Relaxed structures from a DFT study of an O vacancy near the interface of Al-doped HfO2/SiO2 on Si(001)

They can include metastable forms and reference structures, such as a clean host or a free molecule. Learned potentials proposed many of the starting structures, and made any amorphous part.

A reaction's end (Al4H6Hf30O129Si122), relaxed in r2SCAN:
291
Lattice="10.8885 0 0 0 10.8885 0 1.0586 -0.7859 38.2747" pbc="T T T"
O 2.98 2.784 0.142
Si 9.402 9.181 0.279
Si 1.96 1.537 0.389
Si 9.953 4.23 0.458
Si 1.221 6.486 0.512
Si 7.257 6.907 0.548
Si 6.463 0.754 0.554
Si 4.107 3.838 0.648
Si 4.818 9.919 0.629
Si 0.225 2.586 1.662
Si 0.101 8.112 1.734
Si 8.316 10.754 1.693
Si 5.641 2.566 1.845
Si 8.411 5.345 1.837
Si 2.872 5.412 1.828
Si 5.687 8.106 1.818
Si 2.993 10.827 1.773
Si 9.717 1.248 3.028
Si 1.537 3.958 3.138
Si 7.02 3.967 3.136
Si 4.272 6.759 3.139
Si 1.553 9.446 3.052
Si 4.259 1.275 3.246
Si 9.715 6.743 3.2
Si 7.054 9.411 3.207
Si 0.192 -0.09 4.432
Si 2.888 2.642 4.55
Si 8.39 2.607 4.468
Si 0.196 5.339 4.502
Si 5.637 5.353 4.472
Si 2.895 8.103 4.482
Si 5.651 10.779 4.536
Si 8.365 8.059 4.582
Si 1.56 6.708 5.847
Si 1.522 1.256 5.865
Si 7.017 1.271 5.857
Si 4.28 4.007 5.857
Si 9.716 3.981 5.863
Si 6.975 6.691 5.893
Si 4.259 9.431 5.881
Si 9.749 9.446 5.856
Si 2.893 -0.095 7.238
Si 8.37 -0.096 7.206
Si 5.636 2.632 7.207
Si 11.065 2.62 7.234
Si 8.347 5.329 7.241
Si 2.922 5.358 7.213
Si 5.61 8.059 7.245
Si 11.08 8.061 7.21
Si 4.275 1.278 8.585
Si 9.702 1.252 8.589
Si 1.565 3.99 8.572
Si 6.978 3.971 8.598
Si 4.253 6.696 8.606
Si 9.712 6.716 8.594
Si 1.526 9.413 8.586
Si 6.999 9.443 8.571
Si 5.65 -0.082 9.944
Si 11.04 -0.127 9.945
Si 8.327 2.588 9.943
Si 11.098 5.349 9.935
Si 2.88 8.058 9.942
Si 2.907 2.628 9.956
Si 5.618 5.334 9.957
Si 8.335 8.086 9.954
Si 9.719 3.953 11.233
Si 4.261 9.427 11.248
Si 1.53 1.224 11.273
Si 4.274 3.976 11.34
Si 1.542 6.713 11.343
Si 6.955 6.73 11.301
Si 6.999 1.252 11.373
Si 9.669 9.445 11.362
Si 8.378 5.34 12.549
Si 2.92 -0.123 12.613
Si 11.024 2.558 12.604
Si 5.638 2.622 12.724
Si 2.935 5.362 12.696
Si 5.549 8.088 12.664
Si 11.043 8.078 12.695
Si 8.312 -0.115 12.803
Si 1.526 3.933 13.888
Si 4.257 1.216 14.028
Si 7.02 4.074 13.982
Si 9.656 6.692 13.992
Si 1.573 9.414 14.013
Si 9.706 1.272 14.137
Si 4.253 6.721 14.134
Si 6.87 9.398 14.125
Si 2.705 2.449 15.25
Si 10.881 5.09 15.188
Si 7.844 7.567 15.206
Si 0.56 0.17 15.32
Si 8.582 2.992 15.334
Si 6.151 5.859 15.256
Si 3.002 8.232 15.49
Si 5.215 10.489 15.471
O 1.625 1.322 15.774
O 9.757 4.05 15.761
O 4.116 9.352 15.927
H 3.322 3.11 16.426
O 0.833 5.588 16.482
H 8.206 7.9 16.604
O 11.117 10.305 16.735
O 7.862 2.637 16.759
O 5.891 5.436 16.817
O 5.641 0.302 16.877
O 2.312 7.664 16.886
H 0.636 3.355 17.583
Si 1.199 6.692 17.586
O 9.81 1.345 17.886
H 1.17 2.978 17.928
O 10.712 7.471 17.948
Si 10.541 -0.061 18.144
Si 8.392 2.049 18.168
Si 6.007 0.107 18.446
Si 5.502 5.492 18.368
O 4.018 4.871 18.506
O 9.482 9.718 18.641
O 7.338 0.982 18.699
O 6.335 9.438 18.708
O 1.72 5.942 18.936
O 5.608 6.984 18.98
O 8.19 7.544 19.002
Si 9.689 8.152 18.995
O 6.476 4.554 19.225
O 0.781 0.123 19.301
O 8.614 3.154 19.334
O 4.887 0.644 19.484
Si 6.709 8.072 19.472
Si 2.826 4.939 19.588
O 2.274 3.453 19.978
Si 7.624 4.074 20.218
O 10.367 8.061 20.457
Si 11.455 0.618 20.847
O 8.515 5.333 20.771
O 9.809 0.957 20.963
O 3.413 5.551 20.976
O 6.682 8.242 21.076
O 7.031 0.224 21.305
Si 1.968 2.518 21.299
Hf 5.026 0.783 21.456
O 6.912 3.29 21.459
Si 8.517 0.518 21.82
O 0.837 10.27 21.896
O 3.408 2.094 22.026
Si 9.031 5.829 22.209
O 2.005 7.912 22.197
O 4.002 10.222 22.164
Hf 10.908 8.463 22.267
O 1.119 3.355 22.367
O 10.641 5.818 22.459
Al 7.571 8.664 22.474
O 8.953 9.917 22.531
O 8.817 7.399 22.649
Hf 3.183 6.47 22.658
O 8.316 1.458 23.153
O 8.24 4.863 23.263
O 5.564 1.502 23.36
Hf 6.934 2.995 23.442
Al 11.504 4.605 23.414
O 4.37 7.795 23.435
Hf 2.907 9.474 23.574
O 1.987 5.626 24.028
O 6.967 9.085 24.077
O 0.818 8.768 24.233
O 5.154 3.812 24.343
Hf 3.847 2.101 24.406
O 2.606 0.421 24.551
O 10.412 3.924 24.631
Hf 8.622 -0.178 24.652
O 10.386 0.702 24.67
O 2.242 3.25 24.933
Hf 5.603 8.004 25.229
Hf 8.745 5.209 25.271
O 6.948 6.264 25.264
Hf 11.29 2.223 25.441
O 7.581 3.498 25.378
O 3.962 9.348 25.373
O 4.31 6.303 25.711
O 10.258 6.386 25.687
O 7.601 0.926 25.802
Hf 2.504 5.139 26.035
Hf 11.053 8.222 26.039
O 9.323 9.38 26.008
Hf 5.706 4.79 26.12
O 4.331 1.496 26.3
Hf 2.988 -0.13 26.667
O 1.525 1.41 26.897
O 3.931 4.111 26.985
O 1.568 6.798 26.961
O 6.361 8.572 27.022
O 10.089 2.326 27.136
O 0.996 4.287 27.149
O 1.494 9.358 27.11
Hf 8.095 2.285 27.161
O 8.707 4.748 27.336
O 6.294 3.281 27.551
O 9.982 7.688 27.832
O 6.153 5.916 27.865
Hf 10.468 5.693 27.995
Hf 8.704 9.3 28.006
O 3.896 9.1 28.187
O 7.975 0.399 28.293
Hf 4.45 2.46 28.287
O 3.176 0.785 28.536
Hf 0.981 2.614 28.516
Hf 2.106 7.993 28.62
Hf 5.651 7.726 28.726
O 3.666 6.653 29.003
O 10.225 10.003 29.035
O 2.765 3.34 29.188
Hf 7.127 4.749 29.163
O 7.987 2.859 29.403
O 7.662 8.293 29.354
O 5.469 0.972 29.459
O 10.836 4.108 29.469
O 11.699 6.601 29.58
O 5.239 3.933 29.792
O 8.95 5.796 29.764
Hf 3.904 -0.528 29.884
Hf 7.438 1.098 30.056
O 1.917 9.494 30.084
Hf 3.607 5.041 30.18
O 0.841 1.51 30.281
O 6.481 6.345 30.431
O 5.085 8.72 30.474
Hf 10.973 -0.42 30.731
Al 8.113 7.121 30.74
Hf 10.953 5.375 31.036
O 8.943 0.204 31.113
O 1.988 4.871 31.442
O 3.841 -0.016 31.772
O 6.588 0.356 31.816
O 4.061 6.164 31.778
Al 1.229 2.208 31.896
O 9.495 6.638 32.039
O 7.509 8.275 32.005
Hf 5.453 7.646 32.25
O 10.122 9.185 32.218
O 10.888 3.482 32.337
O 0.959 7.093 32.518
Si 5.171 0.049 32.647
O 11.478 0.67 32.624
O 2.756 2.494 32.645
Hf 7.992 10.058 32.735
Si 10.405 7.724 32.895
O 7.28 3.464 33.135
Hf 2.578 6.036 33.23
O 6.288 6.075 33.204
O 5.682 9.512 33.223
O 3.547 8.012 33.356
O 5.127 1.413 33.49
O 4.685 3.955 33.513
O 9.169 1.433 33.588
Si 3.946 2.511 33.714
Si 6.191 4.579 33.737
Si 10.701 0.955 34.027
Si 10.961 3.743 34.008
Si 8.302 2.74 34.196
O 1.067 4.951 34.188
O 9.425 3.875 34.543
O 10.123 8 34.488
O 11.419 2.28 34.63
O 3.499 -0.429 34.659
O 7.626 -0.444 34.669
Si 3.223 8.869 34.711
O 10.682 -0.329 34.985
O 3.486 5.867 34.992
O 1.639 8.647 34.979
O 3.517 2.133 35.247
O 6.594 4.595 35.289
O 7.508 2.072 35.424
Si 11.028 9.02 35.43
Si 7.088 0.543 35.837
Si 3.89 0.652 35.84
O 4.044 8.223 35.942
O 5.48 0.486 36.148
Si 3.904 6.644 36.325
Si 6.361 4.946 36.823
O 5.301 6.151 36.964
O 10.858 8.894 37.023
O 2.912 0.248 37.087
O 7.852 0.236 37.233
H 10.352 2.897 37.517
O 7.75 5.404 37.476
O 2.789 6.51 37.475
H 5.609 8.821 37.485
O 5.831 3.621 37.556
O 1.24 4.556 38.242
O 9.374 7.222 38.248

A reaction's end (Al4H6Hf30O129Si122), relaxed in r2SCAN:
291
Lattice="10.8885 0 0 0 10.8885 0 1.0586 -0.7859 38.2747" pbc="T T T"
O 2.975 2.78 0.134
Si 9.405 9.166 0.3
Si 1.958 1.53 0.375
Si 9.944 4.222 0.45
Si 1.214 6.474 0.517
Si 7.254 6.897 0.534
Si 6.458 0.738 0.56
Si 4.809 9.908 0.629
Si 4.102 3.819 0.673
Si 0.215 2.576 1.649
Si 0.094 8.094 1.747
Si 8.308 10.742 1.7
Si 8.398 5.333 1.829
Si 2.859 5.398 1.836
Si 5.677 8.09 1.809
Si 2.981 10.818 1.766
Si 5.63 2.543 1.859
Si 9.705 1.245 3.023
Si 1.518 3.945 3.137
Si 7.007 3.96 3.134
Si 4.259 6.753 3.136
Si 1.542 9.441 3.051
Si 9.697 6.729 3.204
Si 7.037 9.396 3.206
Si 4.241 1.258 3.252
Si 0.176 10.794 4.426
Si 2.869 2.631 4.55
Si 8.376 2.602 4.464
Si 0.177 5.327 4.504
Si 5.621 5.346 4.467
Si 2.881 8.099 4.478
Si 5.633 10.764 4.538
Si 8.348 8.049 4.582
Si 1.542 6.706 5.842
Si 9.73 9.445 5.847
Si 1.499 1.249 5.864
Si 6.998 1.268 5.85
Si 4.261 4.003 5.85
Si 9.694 3.974 5.865
Si 6.953 6.685 5.891
Si 4.237 9.423 5.884
Si 2.868 -0.1 7.235
Si 8.351 -0.098 7.199
Si 5.616 2.631 7.199
Si 11.042 2.614 7.233
Si 8.322 5.324 7.24
Si 2.905 5.358 7.206
Si 5.587 8.052 7.244
Si 11.059 8.062 7.202
Si 4.248 1.279 8.573
Si 9.673 1.25 8.589
Si 1.541 3.993 8.558
Si 6.949 3.972 8.599
Si 4.231 6.693 8.61
Si 9.685 6.721 8.582
Si 1.5 9.411 8.586
Si 6.976 9.442 8.559
Si 5.623 -0.082 9.923
Si 11.01 -0.128 9.945
Si 2.884 2.637 9.939
Si 8.295 2.589 9.943
Si 11.074 5.356 9.913
Si 2.853 8.054 9.943
Si 8.305 8.085 9.944
Si 5.594 5.335 9.967
Si 9.69 3.975 11.21
Si 4.243 9.43 11.233
Si 1.504 1.241 11.253
Si 4.239 3.977 11.342
Si 1.509 6.705 11.339
Si 6.932 6.737 11.311
Si 6.951 1.252 11.362
Si 9.631 9.44 11.353
Si 2.906 -0.101 12.577
Si 10.997 2.59 12.572
Si 8.366 5.35 12.554
Si 5.596 2.622 12.727
Si 2.897 5.358 12.705
Si 5.517 8.097 12.671
Si 11.004 8.069 12.681
Si 8.258 -0.118 12.781
Si 1.485 3.933 13.908
Si 1.547 9.437 13.938
Si 4.207 1.222 14.041
Si 6.986 4.081 13.965
Si 9.64 6.692 14.022
Si 9.648 1.31 14.058
Si 4.207 6.729 14.137
Si 6.829 9.412 14.14
Si 0.472 0.178 15.197
Si 10.853 5.078 15.239
Si 6.117 5.858 15.242
Si 7.803 7.569 15.203
Si 2.624 2.417 15.275
Si 8.538 2.991 15.323
Si 2.932 8.263 15.449
Si 5.161 10.501 15.49
O 1.522 1.294 15.778
O 9.714 4.036 15.772
O 4.057 9.358 15.918
H 3.213 3.058 16.475
O 10.868 10.236 16.512
O 0.793 5.529 16.564
H 8.134 7.88 16.61
O 7.822 2.595 16.738
O 5.912 5.384 16.798
O 2.163 7.722 16.806
O 5.545 0.32 16.905
Si 1.114 6.737 17.579
O 9.778 1.316 17.876
O 10.586 7.442 17.93
Si 10.338 -0.194 17.952
Si 8.35 2.022 18.156
Si 5.457 5.487 18.33
O 3.947 4.909 18.417
O 9.203 9.641 18.395
Si 5.933 0.126 18.471
O 7.299 0.954 18.692
O 6.215 9.451 18.732
O 5.524 6.993 18.9
Si 9.534 8.147 18.938
O 1.722 6.131 18.957
O 8.061 7.491 19.023
O 0.594 -0.299 19.093
O 6.378 4.547 19.25
O 8.533 3.136 19.322
O 4.854 0.727 19.524
Si 6.591 8.07 19.472
Si 2.875 5.18 19.593
O 2.273 3.77 20.187
Si 7.549 4.059 20.214
O 10.226 8.197 20.397
Si 11.271 0.288 20.592
H 1.28 1.423 20.596
O 9.673 0.747 20.765
O 8.456 5.301 20.76
O 3.64 5.892 20.831
O 6.558 8.25 21.072
O 6.925 0.218 21.337
Hf 4.972 0.905 21.494
O 6.865 3.298 21.49
Si 2.147 3.293 21.744
Si 8.439 0.475 21.766
O 0.728 10.156 21.788
H 0.899 2.618 22.116
O 3.451 2.39 22.22
Si 8.995 5.852 22.165
O 1.943 7.855 22.218
Hf 10.838 8.349 22.231
O 3.916 10.353 22.181
O 10.63 5.943 22.267
O 8.722 7.416 22.545
Al 7.465 8.666 22.471
O 1.991 4.654 22.643
Hf 3.152 6.425 22.645
O 8.866 9.932 22.59
O 8.422 1.514 23.037
O 8.316 4.891 23.299
O 5.627 1.536 23.403
Hf 7.032 3.017 23.477
O 4.298 7.777 23.525
Hf 2.909 9.46 23.595
Al 11.462 5.351 23.745
O 6.833 8.976 24.056
O 0.839 8.99 24.188
O 5.274 3.837 24.418
Hf 3.959 2.139 24.48
O 2.022 6.16 24.488
Hf 9.003 -0.002 24.586
O 2.724 0.467 24.586
O 10.627 1.001 24.596
O 10.563 4.113 24.652
O 10.346 6.613 24.774
O 2.417 3.399 25.01
Hf 8.799 5.393 25.323
O 7 6.301 25.338
Hf 5.586 8.032 25.261
O 7.701 3.599 25.391
O 3.984 9.369 25.414
Hf 11.456 2.5 25.517
O 7.838 1.03 25.685
O 4.416 6.325 25.922
Hf 11.106 8.162 25.905
O 9.505 9.48 25.96
Hf 5.814 4.773 26.192
Hf 2.627 5.209 26.181
O 4.44 1.464 26.372
Hf 3.014 -0.12 26.651
O 1.647 1.454 26.888
Hf 8.24 2.339 27.117
O 4.065 4.079 27.081
O 1.359 6.706 27.097
O 6.5 8.571 27.093
O 1.561 9.275 27.07
O 10.22 2.29 27.218
O 1.057 4.212 27.174
O 8.91 4.676 27.284
O 9.689 7.332 27.333
O 6.411 3.247 27.598
Hf 8.634 9.127 27.87
O 6.298 5.854 27.952
Hf 10.577 5.595 28.129
O 8.098 0.278 28.208
O 3.949 9.002 28.209
Hf 4.529 2.402 28.302
O 3.199 0.745 28.571
Hf 1.079 2.515 28.571
Hf 2.118 7.981 28.637
Hf 5.716 7.657 28.749
O 3.631 6.545 28.989
O 10.22 9.525 29.057
O 2.842 3.276 29.25
Hf 7.16 4.644 29.272
O 5.548 0.858 29.4
O 8.092 2.764 29.402
O 7.712 8.175 29.37
O 10.971 4.055 29.548
O 11.599 6.666 29.652
O 8.995 5.689 29.831
Hf 3.972 -0.592 29.863
O 5.318 3.842 29.867
Hf 7.522 0.976 29.958
O 1.972 9.438 30.085
Hf 3.677 4.977 30.221
O 11.712 1.356 30.259
O 6.52 6.264 30.509
O 5.147 8.649 30.481
Hf 10.946 -0.596 30.686
Al 8.155 7.047 30.779
O 8.997 0.089 31.047
Hf 10.994 5.331 31.122
O 2.041 4.884 31.449
O 3.903 -0.053 31.739
O 6.658 0.342 31.78
O 4.108 6.143 31.796
Al 1.238 2.062 31.875
O 7.552 8.222 32.026
O 9.51 6.562 32.111
O 10.948 3.387 32.315
Hf 5.502 7.607 32.275
O 10.134 9.113 32.261
Si 5.235 0.038 32.605
O 11.491 0.546 32.613
O 2.771 2.42 32.595
O 0.977 7.045 32.565
Hf 8.015 10.017 32.739
Si 10.416 7.659 32.953
O 7.294 3.438 33.139
Hf 2.626 6.009 33.244
O 5.742 9.506 33.199
O 6.306 6.047 33.263
O 3.583 7.987 33.369
O 5.163 1.396 33.454
O 9.185 1.369 33.543
O 4.681 3.928 33.471
Si 3.958 2.47 33.67
Si 6.193 4.536 33.75
Si 10.713 0.871 34.005
Si 11.013 3.655 33.984
Si 8.332 2.688 34.166
O 1.113 4.868 34.156
O 9.473 3.808 34.502
O 10.147 7.933 34.543
O 11.447 2.188 34.607
O 3.527 -0.456 34.651
O 7.653 -0.487 34.674
Si 3.244 8.846 34.718
O 10.668 -0.386 34.995
O 3.503 5.835 35.015
O 1.66 8.626 34.987
O 3.534 2.106 35.206
O 6.553 4.515 35.309
O 7.555 2.029 35.408
Si 11.049 8.978 35.458
Si 7.112 0.511 35.833
Si 3.909 0.634 35.823
O 4.063 8.2 35.951
O 5.5 0.477 36.129
Si 3.915 6.623 36.344
Si 6.368 4.918 36.836
O 5.308 6.123 36.984
O 2.927 0.242 37.07
O 10.896 8.873 37.052
O 7.858 0.213 37.239
O 7.767 5.404 37.446
H 10.344 2.895 37.507
O 2.793 6.502 37.487
H 5.606 8.818 37.483
O 5.867 3.604 37.604
O 1.23 4.551 38.236
O 9.371 7.219 38.248

A reaction's end (Al4H6Hf30O129Si122), relaxed in HSE06:
291
Lattice="10.8885 0 0 0 10.8885 0 1.0586 -0.7859 38.2747" pbc="T T T"
O 2.984 2.796 0.166
Si 9.406 9.184 0.284
Si 1.974 1.546 0.404
Si 9.959 4.229 0.479
Si 1.226 6.482 0.532
Si 6.465 0.753 0.571
Si 7.262 6.915 0.563
Si 4.113 3.845 0.669
Si 4.819 9.922 0.657
Si 0.234 2.588 1.676
Si 0.104 8.116 1.74
Si 8.32 10.755 1.701
Si 8.414 5.349 1.848
Si 5.694 8.11 1.838
Si 2.998 10.836 1.793
Si 5.644 2.567 1.858
Si 2.874 5.413 1.851
Si 9.72 1.25 3.034
Si 7.024 3.971 3.144
Si 1.554 9.451 3.059
Si 1.54 3.958 3.152
Si 9.718 6.749 3.207
Si 4.276 6.764 3.152
Si 7.06 9.416 3.217
Si 4.263 1.281 3.26
Si 0.192 -0.088 4.436
Si 8.394 2.609 4.47
Si 0.196 5.343 4.505
Si 5.639 5.355 4.478
Si 2.896 8.109 4.486
Si 5.655 10.782 4.541
Si 2.891 2.645 4.559
Si 8.368 8.063 4.587
Si 1.561 6.712 5.847
Si 1.523 1.258 5.866
Si 7.02 1.276 5.857
Si 4.282 4.011 5.86
Si 9.717 3.985 5.863
Si 6.977 6.694 5.893
Si 4.26 9.435 5.882
Si 9.751 9.449 5.857
Si 2.893 -0.092 7.234
Si 8.37 -0.093 7.202
Si 5.638 2.635 7.203
Si 11.065 2.623 7.23
Si 8.347 5.331 7.237
Si 2.922 5.361 7.209
Si 5.61 8.062 7.24
Si 11.08 8.064 7.206
Si 4.275 1.28 8.577
Si 9.701 1.254 8.58
Si 1.564 3.993 8.564
Si 6.978 3.974 8.59
Si 4.252 6.698 8.598
Si 9.711 6.718 8.586
Si 1.526 9.416 8.578
Si 6.997 9.446 8.562
Si 5.648 -0.079 9.932
Si 11.038 -0.125 9.933
Si 2.906 2.631 9.942
Si 8.325 2.589 9.929
Si 5.616 5.335 9.944
Si 11.096 5.352 9.923
Si 2.878 8.06 9.928
Si 8.333 8.088 9.94
Si 9.715 3.955 11.214
Si 4.258 9.429 11.23
Si 1.528 1.227 11.255
Si 4.273 3.977 11.323
Si 1.54 6.716 11.326
Si 6.952 6.733 11.284
Si 9.665 9.447 11.344
Si 6.997 1.254 11.357
Si 8.37 5.339 12.524
Si 2.916 -0.122 12.591
Si 11.022 2.561 12.58
Si 5.546 8.09 12.642
Si 5.635 2.623 12.704
Si 2.934 5.364 12.672
Si 11.038 8.08 12.672
Si 8.308 -0.114 12.783
Si 1.522 3.938 13.861
Si 4.254 1.214 14.003
Si 7.013 4.077 13.96
Si 9.648 6.689 13.958
Si 1.565 9.417 13.988
Si 9.703 1.276 14.108
Si 4.251 6.724 14.106
Si 6.863 9.399 14.1
Si 2.704 2.452 15.216
Si 10.872 5.091 15.157
Si 6.145 5.862 15.232
Si 7.838 7.564 15.168
Si 0.555 0.178 15.293
Si 8.578 2.992 15.305
Si 5.206 10.485 15.446
Si 2.994 8.231 15.454
O 1.622 1.329 15.73
O 9.751 4.049 15.721
O 4.107 9.348 15.888
H 3.318 3.11 16.394
O 0.812 5.592 16.453
H 8.207 7.89 16.564
O 7.858 2.639 16.727
O 11.116 10.329 16.713
O 5.888 5.457 16.798
O 2.301 7.659 16.842
O 5.623 0.286 16.856
H 0.638 3.343 17.558
Si 1.195 6.69 17.553
O 9.786 1.345 17.864
H 1.178 2.958 17.888
O 10.716 7.466 17.935
Si 10.533 -0.049 18.12
Si 8.372 2.054 18.141
Si 5.99 0.104 18.424
Si 5.511 5.504 18.351
O 4.034 4.871 18.496
O 9.493 9.714 18.612
O 7.31 0.995 18.667
O 6.336 9.442 18.694
O 1.732 5.939 18.892
O 5.614 6.993 18.966
O 8.193 7.556 18.985
Si 9.695 8.153 18.978
O 6.488 4.578 19.214
O 0.758 0.152 19.285
O 8.597 3.155 19.308
O 4.872 0.627 19.465
Si 6.714 8.08 19.456
Si 2.828 4.942 19.56
O 2.27 3.461 19.95
Si 7.628 4.082 20.203
O 10.366 8.065 20.44
Si 11.427 0.641 20.828
O 8.533 5.325 20.763
O 3.395 5.562 20.95
O 9.784 0.971 20.962
O 6.687 8.25 21.059
O 7.017 0.239 21.294
Si 1.959 2.529 21.27
Hf 5.005 0.775 21.437
O 6.92 3.309 21.45
Si 8.497 0.525 21.817
O 0.808 10.293 21.871
O 3.391 2.083 21.986
Si 9.036 5.829 22.2
O 1.991 7.936 22.186
Hf 10.9 8.489 22.245
O 3.998 10.219 22.174
O 1.129 3.375 22.342
O 10.638 5.812 22.463
Al 7.567 8.659 22.465
O 8.935 9.926 22.528
Hf 3.152 6.478 22.628
O 8.821 7.403 22.626
O 8.295 1.453 23.156
O 5.543 1.522 23.33
O 8.237 4.876 23.259
Hf 6.923 3.005 23.427
Al 11.506 4.598 23.408
O 4.338 7.781 23.434
Hf 2.904 9.473 23.579
O 1.986 5.626 24.017
O 6.96 9.062 24.067
O 0.799 8.769 24.22
O 5.154 3.804 24.345
Hf 3.844 2.101 24.408
O 2.61 0.419 24.557
O 10.414 3.929 24.627
Hf 8.626 -0.174 24.654
O 10.374 0.721 24.686
O 2.23 3.249 24.921
Hf 5.59 7.991 25.221
Hf 8.736 5.2 25.269
O 6.94 6.249 25.265
O 7.578 3.494 25.37
O 3.954 9.342 25.37
Hf 11.285 2.235 25.461
O 4.304 6.289 25.707
O 10.236 6.38 25.727
O 7.611 0.921 25.812
Hf 2.5 5.137 26.027
Hf 11.052 8.217 26.035
O 9.323 9.381 26.017
Hf 5.699 4.787 26.122
O 4.326 1.494 26.293
Hf 2.987 -0.127 26.666
O 1.526 1.42 26.908
O 3.924 4.101 26.975
O 1.569 6.797 26.953
O 6.315 8.552 27.012
O 0.99 4.285 27.146
O 1.493 9.355 27.097
Hf 8.091 2.285 27.167
O 10.086 2.33 27.151
O 8.694 4.745 27.339
O 6.29 3.279 27.548
O 10.019 7.713 27.848
O 6.14 5.909 27.868
Hf 10.461 5.699 27.991
Hf 8.732 9.317 28.021
O 3.879 9.099 28.198
O 7.973 0.403 28.305
Hf 4.449 2.463 28.287
O 3.191 0.782 28.53
Hf 0.975 2.626 28.526
Hf 2.093 7.998 28.617
Hf 5.639 7.721 28.725
O 3.652 6.657 29.011
O 10.232 10.031 29.051
O 2.765 3.343 29.189
Hf 7.123 4.75 29.158
O 7.664 8.294 29.336
O 7.97 2.858 29.407
O 5.466 0.978 29.469
O 10.833 4.119 29.47
O 11.698 6.594 29.575
O 5.232 3.939 29.784
O 8.945 5.802 29.76
Hf 3.899 -0.531 29.888
Hf 7.429 1.098 30.066
O 1.91 9.5 30.084
Hf 3.601 5.043 30.184
O 0.845 1.524 30.3
O 6.479 6.352 30.426
O 5.082 8.719 30.473
Al 8.11 7.128 30.727
Hf 10.974 -0.404 30.751
Hf 10.953 5.384 31.036
O 8.932 0.202 31.13
O 1.985 4.88 31.448
O 3.841 -0.03 31.779
O 6.581 0.352 31.82
O 4.059 6.158 31.788
Al 1.233 2.219 31.916
O 9.5 6.651 32.029
O 7.509 8.268 31.999
Hf 5.459 7.633 32.246
O 10.122 9.192 32.225
O 10.893 3.489 32.352
O 0.955 7.094 32.522
O 11.479 0.68 32.636
Si 5.168 0.038 32.651
O 2.765 2.5 32.657
Hf 7.979 10.051 32.74
Si 10.404 7.731 32.896
O 7.293 3.462 33.162
Hf 2.573 6.04 33.238
O 6.287 6.062 33.209
O 5.695 9.504 33.216
O 3.554 8.004 33.374
O 5.122 1.397 33.497
O 4.702 3.938 33.542
O 9.181 1.442 33.611
Si 3.953 2.501 33.726
Si 6.202 4.573 33.759
Si 10.708 0.963 34.042
Si 10.966 3.747 34.019
Si 8.315 2.743 34.223
O 1.066 4.956 34.194
O 10.13 8.009 34.487
O 11.43 2.286 34.638
O 9.437 3.876 34.565
O 3.518 -0.446 34.681
O 7.627 -0.44 34.674
Si 3.228 8.858 34.728
O 10.696 -0.324 34.995
O 3.473 5.865 35.003
O 1.642 8.649 34.989
O 3.519 2.117 35.253
O 6.61 4.595 35.308
O 7.526 2.068 35.449
Si 11.033 9.023 35.436
Si 7.098 0.54 35.849
Si 3.904 0.644 35.852
O 4.037 8.211 35.962
O 5.491 0.49 36.156
Si 3.898 6.631 36.335
Si 6.368 4.952 36.839
O 5.3 6.147 36.962
O 10.857 8.892 37.027
O 2.933 0.253 37.106
O 7.849 0.226 37.249
H 10.362 2.896 37.538
O 7.749 5.421 37.493
O 2.797 6.491 37.493
H 5.597 8.819 37.518
O 5.843 3.635 37.586
O 1.245 4.553 38.27
O 9.378 7.227 38.266
